{"compound": "Mo(110) with one threefold-site O atom per two top-layer Mo atoms (2×1 periodicity)", "system": "N atom (in C8H21N2Si; bonded to H, C and Si) of reacted SiH2(NHtBu)2 (split into C8H21N2Si (on O) and H (on Mo)), coverage 0.55 per nm²", "method": "RPBE ΔSCF on r²SCAN+rVV10 geometries", "remark": "not checked against measurements; other products may be lower", "core-level N 1s binding-energy shift (relative to N bonded to H, C and Si in gaseous SiH2(NHtBu)2, after adding the adsorbate-free surface's work function) [eV]": -0.03}
{"compound": "Si3N4 on the polar faces of Al0.25Ga0.75N", "system": "N atom (bonded to 2 Si at 1.73 to 1.74 Å and 1 Ga at 1.88 Å; 2.9 Å from the defect's centre; 1.1 Å into the amorphous Si3N4 from the interface at the metal face (0001) of Al0.25Ga0.75N) at an N dangling bond (backed by two Si and one Ga) (charge -1; 1.3 Å into the amorphous Si3N4 from the interface at the metal face (0001) of Al0.25Ga0.75N) in a stack", "method": "HSE06 ΔSCF", "remark": "atoms' shifts narrowly missed their lab check; one small model of the interface; includes this model's interface dipole", "N 1s core-level shift relative to the mean binding energy inside defect-free Al0.25Ga0.75N [eV]": -1.06}
{"compound": "pristine cobalt (0001) substrate", "system": "N atom (bonded to 3 C; one of 2 alike) of intact adsorbed 1,3-dimethylimidazol-2-ylidene, coverage 1.19 per nm²", "method": "r²SCAN ΔSCF on r²SCAN+rVV10 geometries", "remark": "not checked against measurements; the hole is probably overscreened in this small cell", "core-level N 1s binding-energy shift (relative to N bonded to 3 C in gaseous IMe, after adding the adsorbate-free surface's work function) [eV]": -0.15, "final-state (screening) part of the N 1s shift (relative to N bonded to 3 C in gaseous IMe, after adding the adsorbate-free surface's work function) [eV]": -2.38}
{"compound": "wurtzite AlN", "space_group": "P6_3mc", "system": "Ge_{Al}-Sc_{Al} pair, charge -1, atom: N with 3 Al at 1.89 to 1.90 Å and 1 Ge at 1.99 Å, 2.0 Å from the defect", "method": "r²SCAN ΔSCF", "remark": "such values missed their lab check", "N 1s XPS chemical shift relative to the defect-free host [eV]": -0.30, "initial-state contribution to the N 1s core-level shift relative to the perfect crystal [eV]": 0.08, "core-hole screening component of the nitrogen 1s XPS chemical shift vs. the defect-free crystal [eV]": -0.38}
{"compound": "(0001) surface of β-Si3N4 with NH2 and NH coverages of 6.0 and 6.0 nm⁻²", "system": "N atom (in a molecule with no bond to the surface; bonded to C and W; one of 2 alike) of intact adsorbed W(NtBu)2(NMe2)2, coverage 0.67 per nm²", "method": "r²SCAN ΔSCF on r²SCAN+rVV10 geometries", "remark": "not checked against measurements", "core-level N 1s binding-energy shift (relative to N bonded to C and W in gaseous W(NtBu)2(NMe2)2) [eV]": -0.72, "initial-state part of the N 1s shift (relative to N bonded to C and W in gaseous W(NtBu)2(NMe2)2) [eV]": -0.04, "final-state (screening) part of the N 1s shift (relative to N bonded to C and W in gaseous W(NtBu)2(NMe2)2) [eV]": -0.68}
{"compound": "hydroxylated (0001) surface of hexagonal La2O3 with 10.0 OH groups per nm²", "system": "N atom (in C7H12HfNO; bonded to 2 C and Hf, and to La of the surface) of the adsorbed product of the step O-Hf(C5H5)(NMe2)2* + H2O → O-Hf(C5H5)(NMe2)(OH)* + HNMe2 (earlier: HfCp(NMe2)3 binds at O-H and loses NMe2 as HNMe2), coverage 0.83 per nm²", "method": "PBEsol ΔSCF on r²SCAN+rVV10 geometries", "remark": "not checked against measurements; one of several forms of this termination; the surface is metastable, as it has a lower form; the product may have lower forms; a little less sure, as it converged slowly", "core-level shift of N 1s, referenced to N bonded to 2 C and Hf in isolated HfCp(NMe2)3, mean of 3 such atoms [eV]": -1.67}
{"compound": "SiO2 on the polar faces of GaN", "system": "N atom (bonded to 4 Ga at 1.88 to 1.98 Å; 2.8 Å from the defect's centre; 1.4 Å into the GaN from the interface at the Ga face (0001) of GaN) at an O vacancy with added F (charge +1; 1.0 Å into the amorphous SiO2 from the interface at the Ga face (0001) of GaN) in a stack", "method": "PBEsol ΔSCF on HSE06 geometries", "remark": "atoms' shifts narrowly missed their lab check; one small model of the interface", "N 1s core-level shift relative to the mean binding energy inside defect-free GaN [eV]": 0.69, "initial-state component of the N 1s binding-energy shift, referenced to the average peak position inside the pristine GaN [eV]": 0.61, "final-state shift ΔE_fin(N 1s) relative to the defect-free GaN interior mean [eV]": 0.08}
{"compound": "hydroxylated monoclinic ZrO2 (-111) facet with 4.5 μ-OH groups per nm²", "system": "N atom (bonded to 2 C and Ti, and to Zr of the surface; N-C 1.47 Å, N-Ti 2.05 Å, N-surface Zr 2.38 Å) of intact adsorbed Ti(NMe2)4, coverage 0.75 per nm²", "method": "PBEsol ΔSCF on r²SCAN+rVV10 geometries", "remark": "not checked against measurements; a bond of the surface opens", "shift in nitrogen 1s binding energy from that of nitrogen bonded to 2 C and Ti in gaseous tetrakis(dimethylamino)titanium [eV]": -0.30}
{"compound": "bare monoclinic HfO2(-111)", "system": "N atom (in C9H17N2Zr; bonded to 2 C and Zr, and to Hf of the surface; one of 2 alike) of the adsorbed product of the step ZrCp(NMe2)3 → Zr(C5H5)(NMe2)2* + NMe2*, coverage 0.76 per nm²", "method": "HSE06 ΔSCF on r²SCAN+rVV10 geometries", "remark": "not checked against measurements; the product may have lower forms", "nitrogen 1s core-level binding-energy shift relative to gas-phase CpZr(NMe2)3 N bonded to 2 C and Zr, averaged over 3 atoms [eV]": 0.71}
{"compound": "(010)-oriented monoclinic HfO2 between two (001)-oriented TiN electrodes with O added at an areal density of 7.5 nm⁻²", "system": "N atom (bonded to 4 Ti at 2.02 to 2.17 Å and 1 Al at 2.06 Å; bonded to the added Al; 0.3 Å into the electrode from the electrode's outer plane) at Al on Ti's site (in the electrode's outer plane) in a stack", "method": "PBEsol ΔSCF on r²SCAN geometries", "remark": "atoms' shifts narrowly missed their lab check; one small model of the interface", "EB(N 1s, with defect) − EB(N 1s, same atom without defect) [eV]": -0.26, "initial-state component of the N 1s CLS vs. the same atom in the defect-free cell [eV]": -0.29, "contribution of final-state screening to the nitrogen 1s XPS shift compared with the same atom without the defect [eV]": 0.03}
{"compound": "Si3N4 on Si(111)", "system": "N atom (bonded to 1 H at 1.01 Å and 2 Si at 1.67 to 1.72 Å; 5.7 Å from the defect's centre; 1.5 Å into the amorphous Si3N4 from the interface) at an N vacancy (charge 0; spin moment 1 μB; 1.2 Å into the amorphous Si3N4 from the interface) in a stack", "method": "r²SCAN ΔSCF on HSE06 geometries", "remark": "atoms' shifts narrowly missed their lab check; one small model of the interface; the mean of any spin-split line", "nitrogen 1s binding energy minus its average over the interior of the amorphous Si3N4 lacking the defect [eV]": 0.12}
{"compound": "pristine C54 TiSi2(001)", "system": "N atom (bonded to 2 C and Ta, and to Ti of the surface; one of 2 alike) of intact adsorbed Ta(NtBu)(NEt2)3, coverage 0.64 per nm²", "method": "PBEsol ΔSCF on r²SCAN+rVV10 geometries", "remark": "not checked against measurements; the thin slab distorts; the surface is metastable, as it has a lower form; partly dissociated, with a bond stretched by over 18%; at best metastable, as a reacted form is lower; a bond of the surface opens", "core-level N 1s binding-energy shift (relative to N bonded to 2 C and Ta in gaseous Ta(NtBu)(NEt2)3, after adding the adsorbate-free surface's work function) [eV]": -0.82}
{"compound": "hexagonal GaN", "system": "Li_{Ga}-V_{N} pair, charge +1, atom: N with 3 Ga at 1.88 to 1.90 Å and 1 Li at 1.93 Å, 1.9 Å from the defect", "method": "HSE06 ΔSCF on r²SCAN geometries", "remark": "such values missed their lab check", "N 1s XPS chemical shift relative to the defect-free host [eV]": -0.74}
{"compound": "bare MgO(100) surface", "system": "N atom (bonded to C and W, and to Mg of the surface) of intact adsorbed W(NtBu)2(NMe2)2, coverage 0.57 per nm²", "method": "PBEsol ΔSCF on r²SCAN+rVV10 geometries", "remark": "not checked against measurements", "core-level N 1s binding-energy shift (relative to N bonded to C and W in gaseous W(NtBu)2(NMe2)2) [eV]": -0.12}
{"compound": "coherently strained Al0.25Ga0.75N on GaN(0001)", "system": "N atom (bonded to 1 Al at 1.89 Å and 3 Ga at 1.95 to 1.96 Å; 3.3 Å from the defect's centre; 4.1 Å into the Al0.25Ga0.75N from the interface at the N face (000-1) of GaN) at an N vacancy (charge 0; spin moment 1 μB; 4.1 Å into the Al0.25Ga0.75N from the interface at the N face (000-1) of GaN) in a stack", "method": "PBEsol ΔSCF on HSE06 geometries", "remark": "atoms' shifts narrowly missed their lab check; one small model of the interface; the alloy is an ordered stand-in; the mean of any spin-split line; includes this model's interface dipole", "N 1s core-level shift relative to the mean binding energy inside defect-free GaN [eV]": -0.24}
{"compound": "Si3N4 on the polar planes of GaN", "system": "N atom (bonded to 3 Ga at 1.86 to 1.91 Å; 2.9 Å from the defect's centre; 1.0 Å into the GaN from the interface at the N face (000-1) of GaN) at an N vacancy (charge -1; 3.3 Å into the GaN from the interface at the N face (000-1) of GaN) in a stack", "method": "r²SCAN ΔSCF on HSE06 geometries", "remark": "atoms' shifts narrowly missed their lab check; one small model of the interface", "EB(N 1s, with defect) − EB(N 1s, same atom without defect) [eV]": -0.50}